DFT results

β-Ga2O3 (C2/m) with Mn on 4.17% of the Ga sites (1.6×10²¹ cm⁻³), periodic array of neutral dopants, site beside 6 O, at the undoped r2SCAN lattice, site symmetry m, no spin-orbit coupling | HSE06 on r²SCAN geometries (remark: not checked against measurements; another form is close in energy, and other methods may prefer it) | spin magnetic moment per dopant atom: 4 Bohr magnetons | magnetic moment of the manganese atom: 3.76 Bohr magnetons | moment carried by the atoms neighbouring manganese: 0.08 Bohr magnetons